formula & case & functional & remark & result \\
\hline
(2×1) Si(001) with H termination everywhere else & band of the rock of SiH3 bonded to Si (2 modes per cell) at the reacting site after the step Si2H6(g) → SiH3* + SiH3* (at the two atoms of one dimer (bare Si and bare Ge)), 2.4 nm² supercell & r2SCAN+rVV10 & the product may have lower forms & harmonic freq. (intensity-weighted avg.) 524 cm^-1; ν̃_harm with H replaced by ²H 411 cm^-1 \\
anatase TiO2 supercell of 16 formula units with 2 Ti replaced by In and 1 O vacancy & lowest arrangement found, stress-free, space group Pm, the ideal anatase cell's axes a ≤ b, single domain at 0 K and fixed strain & PBEsol & the same calculation in r2SCAN+rVV10 missed its lab check & average total (electronic + ionic) dielectric constant 49.1; static k-value in the a direction 75.7; total (electronic + ionic) dielectric constant along b 46.9; c-axis static κ 24.6 \\